compound, space group, theory, remark, mixing enthalpy with respect to R32 GaAlO3 and R32 GaInO3 [meV per atom]
InAlGa2O6, R3, DFT-LDA, doubtful: it includes the strain energy of another functional's geometry, 1.272